DFT results

## isolated Co adatom on Au(111) under 3% biaxial compressive strain
PBEsol results
remark: not checked against measurements
adatom migration barrier for hopping in the most favorable direction: 0.079 eV

## alpha-quartz GeO2 in P3121, Pt on Ge's site, with the pure elements as reservoirs
rev-vdW-DF2 with HSE06 band edges results
remark: not checked against measurements
defect formation enthalpy with the Fermi energy at midgap: 6.51 eV
stable charge state q at midgap EF: 0.00 e

## tetragonal PbZr0.5Ti0.5O3(001) thin film (space group P4mm) with rhodium (001) top and bottom electrodes shorted together, 16 cation planes thick, ending in (Zr,Ti)O2 below and PbO above, ordered alloy, fcc Rh strained to fit the film, single domain, at the top electrode
TASK on r2SCAN+rVV10 geometries results
remark: the same calculation in r2SCAN+rVV10 missed its lab check; the electrode is strained by up to 6.0%; an interface reacted; includes any change in the interface's bonding
electron barrier change ΔΦn upon polarization switching (away from the electrode minus toward it): -0.06 eV

## monoclinic HfO2 in P21/c, #14, complex formed by N at the O position and In at the Hf position, charge +1, spin 1/2, on the O site with 3 Hf at a mean 2.08 Å, about C1 symmetry, nucleus: Hf with 6 O at 2.05 to 2.24 Å and 1 N at 2.25 Å, 2.25 Å from the atom with the most spin
HSE06 results
remark: the isotropic part lacks core polarization
smallest-magnitude principal value of the ¹⁷⁷Hf hyperfine tensor: -15.3 MHz
¹⁷⁷Hf principal hyperfine coupling constant (middle by magnitude): -15.9 MHz
hafnium-177 hyperfine interaction tensor eigenvalue farthest from zero: -18.1 MHz

## O vacancy close to the GaN(0001)/Al2SiO5 interface, 3.3 Å into the amorphous Al2SiO5 from interface 2, the N face, (000-1), of GaN against Al2SiO5, at a site bonded to 1 Al + 1 Si, Fermi level at the VBM of GaN, against O2 molecules
HSE06 results
remark: one site in one model; a nearby site is lower; a lower state of another sort isn't counted; includes a wider rearrangement of the stack; a lower structure may be missing; not checked against measurements
E^f (q = +2): 0.44 eV

## amorphous In-Ga-Zn oxide (In:Ga:Zn = 2:3:1), O atom (bonded to 3 Ga; 3.45 Å from the defect) at interstitial H (charge -1; as a hydroxyl; nearest metals Ga at 2.4 Å, Ga at 2.5 Å, In at 2.6 Å, Ga at 2.7 Å and In at 2.9 Å)
LAK on r2SCAN geometries results
remark: such values missed their lab check; a learned potential made the glass; it may ionize in a larger cell; metals trap two of the electrons, and in HSE06 such forms are almost never as stable as charge +1
oxygen-17 quadrupolar coupling C_Q: 4.04 MHz

## gas-phase reaction SiF3OCH3 + CH3OH → SiF2(OCH3)2 + HF
ωB97X-D3(BJ) results
Si-O bond length in the first product (bond formed by the reaction): 1.61 Å
Si-O Mayer BO (bond formed, product 1): 1.24
Hirshfeld charge of Si in the first product: 0.60 e
length of the new hydrogen–fluorine bond in the second reaction product: 0.93 Å
Mayer bond order of the new H-F bond in the second product: 0.97

## Ga vacancy near the HfO2/GaN(0001) interface, depth 1.6 Å in GaN, interface 2 = N-polar (000-1) GaN meeting HfO2, 4 N nearest neighbours
HISS results
remark: one site in one model; includes a wider rearrangement of the stack; not converged with the cell's size; the same calculation in HSE06 missed its lab check
defect effective U parameter centered on charge state +2: 0.59 eV
defect effective U parameter centered on charge state +1: 0.42 eV
defect effective U parameter centered on charge state 0: 0.60 eV
defect effective U parameter centered on charge state -1: 1.22 eV
defect effective U parameter centered on charge state -2: -2.03 eV

## zinc on the hafnium site near the interface of a-HfO2 on a-InGaZnO4, 5.5 Å from interface 2 in a-HfO2, coordinated by 7 O
TASK results
remark: one site in one model; a metastable level in HSE06; the same calculation in HSE06 missed its lab check
thermodynamic charge-state transition energy (-1/-2) measured from the valence band top of amorphous InGaZnO4: 0.61 eV

## SiCl(CH3)3 + CF3 → SiCl(CH2)(CH3)2 + CHF3 (abstraction, gas phase)
ωB97M-V//ωB97X-D3(BJ) results
enthalpy of reaction at 298 K: -18.8 kJ mol⁻¹
ΔGr at 1 bar and 100 °C: -23.5 kJ mol⁻¹
ΔGr at 1 bar and 200 °C: -24.6 kJ mol⁻¹
ΔGr at 1 bar and 300 °C: -25.7 kJ mol⁻¹
ΔGr at 1 bar and 400 °C: -26.8 kJ mol⁻¹

## HfSiO4 in I41/amd, Si on Hf's site next to Ti on Hf's site, charge +1, spin 1/2, about C1 symmetry, nucleus: Ti with 7 O at 1.88 to 2.17 Å, part of the defect, 5.41 Å from the atom with the most spin
HSE06 results
remark: transition-metal guests' couplings missed their lab check
isotropic HFCC of titanium-47: 0.05 MHz
⁴⁷Ti anisotropic hyperfine coupling b (A∥ = a + 2b): -0.03 MHz

## clean Si0.75Ge0.25(001)-2×1, band of the bend of SiH bonded to three Si (2 modes per cell) at the reacting site after the step AsH3(g) → AsH2* + H* (at the two atoms of one dimer (bare Si and bare Si)), 2.4 nm² cell
r2SCAN+rVV10 results
remark: not checked against measurements; the product may have lower forms
surface-normal component of the infrared intensity per cell: 0.1 km/mol

## C-type Y2O3, complex formed by N at the O position and Ca at the Y position, charge +2, spin 1, on the Y site with 6 O at a mean 2.28 Å, about C1 symmetry, nucleus: Y with 5 O at 2.13 to 2.28 Å and 1 N at 2.67 Å, 2.67 Å from the atom with the most spin
DD-PBE0 on HSE06 geometries results
integrated spin magnetization in the atom's Voronoi volume: 0.013 electrons

## glassy InGaZnO4, In atom (bonded to 5 O; to 6 O without the defect; 2.44 Å from the defect) at an O vacancy holding one H (charge -1; as H on metal; the missing O was bonded to 1 In, 1 Ga and 1 Zn; nearest metals Ga at 1.7 Å, Zn at 1.7 Å, In at 2.4 Å, Ga at 2.6 Å and In at 2.9 Å)
r2SCAN results
remark: such values missed their lab check, which had only other elements; a learned potential made the glass; it may ionize in a larger cell; metals trap two of the electrons, and in HSE06 such forms are almost never as stable as charge +1
C_Q (e²qQ/h) of ¹¹⁵In: 268 MHz
quadrupole asymmetry parameter η: 0.27

## GaN(0001), with NH2 on three in four of the top Ga atoms and NH3 on the rest, after replacing 2.9 NH2 per nm² by Cl, 1.05 nm² cell
r2SCAN+rVV10 results
remark: the polar slab has an unscreened field
pre-modification mean Bader charge of surface Ga that becomes bonded to 1 added Cl: 1.68 e
final-state mean Bader charge of surface gallium bonded to 1 added Cl: 1.66 e
⟨d(Ga–N)⟩ of the intact back bonds before modification for surface Ga bonded to 1 of the added Cl atoms: 1.949 Å
final mean length of surviving Ga–N back bonds at surface Ga coordinated by 1 added Cl: 1.928 Å

## Ta2Si in I4/mcm, free-standing 0.98 nm diameter [001] nanowire, 24 atoms per repeat, as Ta16Si8
PBEsol on rescaled r2SCAN geometries results
remark: partly reconstructed from the ideal cut; functionals differ widely on its moments; another spin state competes
N(EF): 1.05 states/(eV atom)